α-cristobalite SiO$_2$(101) surface with 4.9 single silanol groups per nm², surface O atom (bonded to 2 Si, and to Mg of the adsorbate; 1.7 Å below the adsorbate-free surface's top heavy atom) beside the adsorbed product of the step Mg-O-H* + HfCl4 → Mg-O-HfCl3* + HCl (earlier: MgCp2 binds at O-H and loses Cp as CpH, then H2O replaces the grafted group's Cp with OH, releasing CpH), adsorbed at an areal density of 0.61/nm²; PBEsol ΔSCF on r2SCAN+rVV10 geometries (remark: its lab check passed, but had no case like this; the product may have lower forms); O 1s XPS peak position on a binding-energy scale zeroed at the adsorbate-free surface's vacuum level and calibrated with one measured line 538.69 eV; XPS chemical shift of O 1s from the substrate component 0.75 eV
gas-phase reaction SnEtCl3 → SnCl3 + Et; a collision-limit estimate on CCSD(T)//PBE0-D3(BJ) (remark: not checked against measurements); upper bound on log10(k∞/s⁻¹) at 200 °C -11.2; upper bound on log10(k∞/s⁻¹) at 300 °C -5.8; upper bound on log10(k∞/s⁻¹) at 400 °C -2.0
gas-phase reaction PCl2(NiPr2) → PCl2 + NiPr2; a collision-limit estimate on PBE0-D3(BJ) (remark: not checked against measurements); upper bound on log10(k∞/s⁻¹) at 200 °C -11.3; upper bound on log10(k∞/s⁻¹) at 300 °C -5.8; upper bound on log10(k∞/s⁻¹) at 400 °C -1.9
the aqueous equilibrium [Cu(OH)2(H2O)3] ⇌ [Cu(OH)3(H2O)]⁻ + H2O + H⁺; ωB97M-V/SMD//B3LYP-D4 with no outer waters and a literature proton hydration energy (remark: this method missed its lab check; the method's mean absolute error on like measurements is 4.1 log units); pK_a at 25 °C 9.7; Δ$_r$G° at 25 °C 55.4 kJ/mol
N at the Σ5 (310)[001] symmetric tilt grain boundary in bcc Mo, one solute atom per 0.78 nm²; GGA-PBEsol (remark: only its sign in r2SCAN was checked against measurements); Rice-Wang embrittlement energy per solute atom, signed negative for embrittlers and positive for cohesion enhancers, solute not redistributed after cleavage -0.84 eV
reaction WO$_2$(OH)-OWO$_2$OH + HO$_2$⁻ (aq, W-O cleavage, anion O-O bond kept, WO$_3$ cluster model), 3 extra explicit H2O, [etchant] = 1 M, incoming ligand coordinates to the metal first; PBE0-D3(BJ)/SMD//B3LYP-D4 (remark: this method missed its lab check; the change with temperature is unreliable; rough, as its top isn't a saddle; the metal has fewer neighbors than in many solids, so may react far more easily than its film; the metal may hold too few waters; ωB97M-V's barriers on metals are below measured ones; forms with a further bridge, which can be much lower, were left out); log10(k$_{Eyring}$/s⁻¹) per bond at 80 °C with 1 mol/L etchant 7.1
InGaZnO$_4$ in the amorphous phase, In atom (bonded to 5 O; 3.59 Å from the defect) at interstitial H (charge -1; as a hydroxyl; nearest metals Zn at 2.3 Å, Zn at 2.5 Å, Ga at 2.6 Å, Zn at 2.6 Å and Ga at 2.7 Å); LAK on r2SCAN geometries (remark: such values missed their lab check, which had only other elements; a learned potential made the glass; metals trap two of the electrons, and in HSE06 such forms are almost never as stable as charge +1; the sign means little, as η is near 1); ¹¹⁵In NMR quadrupolar coupling parameter C_Q -209 MHz
an isolated pair of neutral Rb and La atoms, lowest electronic state found, relative to the separate atoms; scalar-relativistic CCSD(T) (remark: not checked against measurements); interatomic potential at 2.8 Å 0.424 eV; interatomic potential at 3 Å 0.056 eV; interatomic potential at 3.25 Å -0.204 eV